Computed values

[LDA on r²SCAN+rVV10 geometries] a free-standing (101) film of 12 cation layers cut from polar orthorhombic (Pca21) HfO2, polar axis c, with 3 H2O taken up on each face and 1 × (H⁺ taken off on the positive face and H⁺ added on the negative face) per 36 Å² cell (remark: not checked against measurements; the bare film is only metastable): change in total energy per cell when the adsorbate-free film takes up H2O (negative if stabilizing) = -12.745 eV
[PBEsol on HSE06 geometries] 4H-SiC, Rh_{Si} defect, 4H polytype, charge 0, spin 1/2, on the hexagonal site of Si, about Cs symmetry, nucleus: C with 4 Si at 1.88 to 1.89 Å, 4.76 Å from the atom with the most spin: A_iso(¹³C) = 16.4 MHz, anisotropic ¹³C HFC A_aniso (A∥ = A_iso + 2A_aniso) = 2.07 MHz, Voronoi spin population of the atom = 0.021 electrons
[r²SCAN-D4/SMD//B3LYP-D4] oxidation of the Si-Si bond of SiF3-SiH3 (Si cluster model) by H2O2(aq) with F⁻(aq), multi-step oxidation pathway, 3 extra explicit waters, 1 mol L⁻¹ pre-associated etchant (remark: this method missed its lab check; the change with temperature is unreliable): log₁₀(k_TST/s⁻¹) per bond (80 °C, [preassociated etchant] = 1 M) = 7.7
[DD-PBE0] interstitial hydrogen in amorphous indium gallium zinc oxide (In:Ga:Zn = 1:1:2), realization no. 2 of the 162-atom cell, electron chemical potential at the CBM, atomic reference ½H2 (remark: a learned potential made the glass; not checked against measurements): E_form (q = +1, most stable site) = -0.42 eV
[r²SCAN ΔSCF on r²SCAN+rVV10 geometries] α-cristobalite SiO2(101) surface with 4.9 single silanol groups per nm², O atom (in C4H10BO2; bonded to B and C; one of 2 alike) of the adsorbed product of the step O-H* + B(OEt)3 → O-B(OEt)2* + EtOH, coverage 0.61 × 10¹⁴ cm⁻² (remark: not checked against measurements; the product may have lower forms): core-level O 1s binding-energy shift (relative to O bonded to B and C in gaseous B(OEt)3) = 0.10 eV, initial-state part of the O 1s shift (relative to O bonded to B and C in gaseous B(OEt)3) = 0.70 eV, final-state (screening) part of the O 1s shift (relative to O bonded to B and C in gaseous B(OEt)3) = -0.60 eV
[rev-vdW-DF2] atomic O adsorbed on Ir(111) precovered with 2.5 Me-amd per nm², 1.61 nm² cell, Me-amd: N,N'-dimethylacetamidinate: Bader charge on the adsorbate (net) = -0.81 e, change in work function due to adsorption = 0.03 eV, maximum harmonic vibrational wavenumber of the adsorbate = 484 cm-1
[r2SCAN] AlAs (F-43m) with a substitutional silicon concentration of 1.4×10²¹ cm⁻³ (6.25% of the arsenic sublattice), periodic dopants in charge state q = 0, undoped lattice parameters from r2SCAN, w/o SOC (remark: not checked against measurements): cell volume times rms matrix element of the dopant potential between valence states separated by 0.78 Å⁻¹ and lying 0.18 eV from the band edge = 120 eV Å³
[r²SCAN on HSE06 geometries] alpha-Al2O3 (R-3c), Ta on Al's site, charge 0, spin 1, about C3 symmetry, nucleus: Al with 6 O at 1.84 to 1.97 Å, 2.85 Å from the atom with the most spin, mean of 3 alike (remark: the isotropic part lacks core polarization): isotropic hyperfine parameter a for ²⁷Al = 1.00 MHz, axial part b of the aluminum-27 hyperfine interaction (A∥ = A_iso + 2b) = 0.65 MHz
[HSE06] monoclinic ZrO2 (#14), Y_{Zr}-F_{O} associate, charge -1, spin 1/2, on the O site with 3 Zr at a mean 2.09 Å, about C1 symmetry, nucleus: Y with 6 O at 2.16 to 2.34 Å and 1 F at 2.24 Å, part of the defect, 4.24 Å from the atom with the most spin: Voronoi spin population of the atom = 0.000 electrons
[PBEsol on HSE06 geometries] diamond-cubic Ge (#227), S_{Ge}-Al_{Ge} associate, at the measured lattice, charge 0, spin 1/2, about C3v symmetry, nucleus: Ge with 3 Ge at 2.45 to 2.46 Å and 1 S at 2.51 Å, with the most spin, mean of 3 alike (remark: the cell is far too small for this state; sensitive to the k-mesh): Voronoi spin population of the atom = 0.083 electrons
[HISS] zinc-blende GaP (F-43m), Ga on P's site, net spin 3 μB at charge +1 and 2 μB at charge 0 (remark: the spin is unsure; such values missed their lab check): full width at half maximum of the emission band at 0 K for electron capture at charge +1 = 0.22 eV, PL FWHM (0 K, hole capture, initial charge 0) = 0.20 eV
[PBEsol] saturated AlN(10-10) with one Al–NH2 bond per topmost Al and one N–H bond per topmost N, band of the bend of NH bonded to three Al (the higher in wavenumber of 2 such; one mode per cell) at the reacting site after the step N-H* + MoO2Cl2 → N-MoO2Cl* + HCl, cell area 0.9 nm² (remark: not checked against measurements; the product may have lower forms): IR intensity per cell with the field normal to the surface = 1.4 km/mol
[DD-RSH-CAM] MgAl2O4 spinel (Fd-3m), Re on Al's site (remark: the carriers may be the host's own; a charge may not be stable): q_max (stable charge states) = 4 e
[r2SCAN] cubic GaSb (#216), Ge_Sb at the Ga core of the 90° Shockley partial dislocation, Burgers vector 1/6⟨112⟩, line along ⟨110⟩, glide plane (111), core structure: glide set, with the double-period reconstruction, one defect per 17.3 Å of line (remark: this method missed its lab check in Si; only the best place tried, as it's hardly bound or is repelled; includes the potential of a charged line, which depends on the cell): dislocation binding energy of the defect with charge -1, positive if attractive = -0.18 eV
[one-shot HSE06 on r²SCAN+rVV10 orbitals and geometries] free-standing (-111) slab of monoclinic (P21/c) ZrO2 with 6 cation layers, with 2 H2O taken up on each face, doped with 1 Al for Zr and 1 interstitial H per 44 Å² cell, dopants in the outermost cation layer (remark: not checked against measurements): E_sol (from α-Al2O3 and H2O, releasing m-ZrO2) = 0.265 eV per Al
[HSE06] O dangling bond (backed by one Si) with added H near the interface of SiO2 on Si(001) under 1.5% biaxial tension, 5.4 Å into the a-SiO2 from interface 1 (remark: one site in one model; shallow levels aren't counted; a lower structure may be missing): q for all EF within the Si band gap = 0.00 e
[ωB97M-V/C-PCM//B3LYP-D4] aqueous Si-Si bond oxidation reaction SiH2(SiH3)-SiH3 + H2O2 (cluster model of silicon), 1 mol/L etchant, direct one-step oxidation, no extra explicit H2O (remark: this method missed its lab check; the change with temperature is unreliable): log10 of the pseudo-first-order Eyring rate constant per bond in s⁻¹ at 80 °C and 1 mol/L etchant = -13.3
[r2SCAN] ordered Hf0.5Zr0.5O2 (#4), Li_{Hf} defect, chemically ordered alloy (remark: this charge state isn't settled): dNN(Li–O) at q = +2 = 1.91 angstrom, lithium displacement from the lattice site in the +2 charge state = 0.65 angstrom
[HSE06 ΔSCF on r²SCAN geometries] amorphous In-Ga-Zn-O (In:Ga:Zn = 2:3:1), Ga atom (neighbours O at 1.83, 1.86 and 1.89 Å; H at 1.62 Å; nearest metal Ga at 2.81 Å; 1.62 Å from the defect) at an O vacancy with one H 3.4 Å away (charge -1; as H on metal; the missing O was bonded to 2 In, 1 Ga and 1 Zn; the metals nearest to the vacant site are In at 1.5 Å, In at 1.8 Å, In at 2.6 Å, In at 2.8 Å and Ga at 3.4 Å) (remark: not checked against measurements; a learned potential made the glass; metals trap two of the electrons, and in HSE06 such forms are almost never as stable as charge +1; without the cell's charged background, about 0.2 eV higher per unit of positive charge): EB(Ga 2p) − ⟨EB(Ga 2p, defect-free film)⟩ = -0.22 eV
[RPBE//rev-vdW-DF2] W(CH2)(CH3)5* fragmentation step giving W(CH3)5* + CH2* on an W(110) slab: activation energy (Ea) relative to the adsorbed reactant state = 0.10 eV
[r²SCAN+rVV10//rev-vdW-DF2] reaction Ru(C6H6)(chd)* → Ru(cyclo[CH2CHCHCHCHCH])(C6H6)* + H* on Ru(10-15) precovered with 5.9 CO per nm², 1.69 nm² cell, chd: 1,3-cyclohexadiene (remark: the same calculation in rev-vdW-DF2 missed its lab check on clean surfaces' barriers; an adsorbate's ring lies on the surface, and has nearly left its metal): activation energy (Ea) relative to the adsorbed reactant state = 0.55 eV
[optB86b-vdW on r²SCAN geometries] tetragonal Ta4N5 (#87), Fe_{Ta} defect (remark: not checked against measurements): defect formation energy of dissolved Fe, chemical potentials fixed by bulk Fe and bulk Ta = 2.89 eV
[PBEsol] Hf0.5Zr0.5O2:(Sc,W) in the polar Pca2₁ phase, on 6.25% and 3.12% of cation sites respectively, zero pressure, one Zr15Hf14Sc2WO64 SQS (remark: not checked against measurements): calculated VBM–CBM gap (counting any defect levels) = 2.58 eV
[r²SCAN on r²SCAN+rVV10 geometries] free-standing (001) slab of monoclinic (P21/c) Hf0.5Zr0.5O2 with 6 cation layers, alternate Hf and Zr planes, 2×1 cell, no passivation, 2 Sm for Hf and 1 V_O per 53 Å² of cell area, dopants just beneath the outermost cation layer of the face with the lower vacuum level before doping (remark: the same calculation in r2SCAN+rVV10 missed its lab check; includes a rearrangement of a face with the dopants in the middle): ΔE_seg from the slab center, negative if favorable = 0.081 eV per Sm
[DD-RSH-CAM] α-GaN, B_{Ga} defect: dNN(B–N) at q = +1 = 1.52 angstrom, boron displacement from the lattice site in the +1 charge state = 0.50 angstrom
[r²SCAN with HSE06 band edges] cubic ordered Mg0.125Zn0.875Se (#216), Au_{i} defect, chemically ordered alloy (remark: a lower state may be missing; a charge may not be stable): lowest stable defect charge state = -1 e
[r²SCAN+rVV10] Si(100)-(2×1):H with one H per dimer atom, etch step (*Si)2(*SiH)Si• + CF4(g) → (*Si)2(*SiH)SiF + CF3(g) (the dangling bond taking F from CF4), 1.18 nm² surface cell (remark: its k-points omit Γ, so the gap may be too wide): calculated band gap of the thin slab before the reaction step, including surface states = 1.12 eV, calculated thin-slab band gap including surface states at the transition state = 0.74 eV, calculated thin-slab E_gap incl. surface states after reaction and desorption of any volatile product = 1.65 eV
[PBEsol on HSE06 geometries] β-Ga2O3 (C2/m), Fe on Ga's site next to In on Ga's site, charge +1, spin 2, on the Ga site with 6 O at a mean 2.00 Å and the Ga site with 6 O at a mean 2.00 Å, about C1 symmetry, nucleus: In with 6 O at 2.06 to 2.21 Å, part of the defect, 3.12 Å from the atom with the most spin (remark: the ground state is unsure): ¹¹⁵In nuclear quadrupole coupling constant = 157 MHz, Voronoi spin population of the atom = 0.007 electrons
[r2SCAN] amorphous In-Ga-Zn-O (In:Ga:Zn = 1:3:2), Zn atom (neighbours O at 1.90, 1.95, 1.96 and 2.05 Å; nearest metal Ga at 2.79 Å; 2.31 Å from the defect) at an O vacancy (charge +2; the missing O was bonded to 1 In, 2 Ga and 1 Zn; nearest metals In at 2.1 Å, Zn at 2.3 Å, Ga at 2.4 Å, Ga at 2.4 Å and In at 2.8 Å) (remark: not checked against measurements; a learned potential made the glass; without the cell's charged background, about 0.2 eV higher per unit of positive charge; with the core hole its sign may differ): initial-state contribution to the Zn 1s binding energy shift from the average over Zn atoms in the defect-free film = 0.30 eV, change in the atom's initial-state Zn 1s binding energy on introducing the defect = 0.53 eV
[r2SCAN] amorphous In-Ga-Zn-O (In:Ga:Zn = 1:4:1), O atom (bonded to 1 In and 2 Ga at 1.78 to 2.17 Å), non-defective cell, melt-quench realization 7 (remark: such values missed their lab check; a learned potential made the glass): NQCC C_Q for ¹⁷O = 4.92 MHz, electric-field-gradient (EFG) asymmetry η = 0.31
[r2SCAN] amorphous In-Zn-O with In:Zn = 1:5, Zn atom (bonded to 4 O at 1.92 to 1.98 Å) (the higher in coupling of 2 such), non-defective cell, melt-quench realization 3 (remark: such values missed their lab check; a learned potential made the glass): QCC C_Q for Zn-67 = 13.1 MHz, electric-field-gradient (EFG) asymmetry η = 0.84
[optB86b-vdW] antiparallel bilayer of CdI2-type ZnBr2 on SnS2 sliding from AbC AcB to AbC BaC stacking, sites labeled bottom to top, uppercase for anions and lowercase for cations, strained to the same lattice parameter (remark: not checked against measurements): a-axis lattice constant = 3.694 angstrom, change in electrostatic potential difference across the slab (vacuum above minus vacuum below) = -22.9 mV, switchable 2D sheet polarization (half the size of the change in dipole per area normal to the plane) = 0.101 pC/m